First-principles data

| Crystal | Space group | System | Theory | Remark | Pair binding energy (Fermi level at the host's own trapped hole's level, > 0 is attractive) [eV] |
|---|---|---|---|---|---|
| monoclinic HfO2 | P2_1/c, #14 | defect pair of a Zr-on-Hf substitution and a La-on-Hf substitution | DFT-HSE06 | the host may rearrange around La_Hf(+2) | -0.02 |